Simulation summary

| compound | system | functional | remark | ligand uptake energy (negative = exothermic) [eV] |
|---|---|---|---|---|
| (10-14) surface of NiCl2 | reaction Ni* + Cl* + HCOOH(g) → Ni(HCOO)* + HCl(g) at a top Ni atom (originally bonded to 5 Cl), surface unit cell of 1.44 nm² | RPBE//r²SCAN+rVV10 | not checked against measurements | 0.64 |